DFT results

| Crystal | Symmetry | System | Theory | Remark | Result |
|---|---|---|---|---|---|
| Ta-V-Fe compound Ta₂VFe | P4/mmm | Pt dopant on a Fe site, 1-in-8 replacement | DFT (r2SCAN) | doubtful | density of electronic states g(E) within roughly 0.4 eV on either side of the Fermi level 0.801 states/eV per atom; spin polarization near the Fermi level 13.68 %; net spin magnetic moment per cell 2.935 μ_B; maximum site-projected spin moment 1.602 μ_B |
| Ag₁₄SnGe (silver tin germanide) | Amm2 | - | DFT (LDA) | - | density of electronic states g(E) within roughly 0.4 eV on either side of the Fermi level 0.292 states/eV per atom |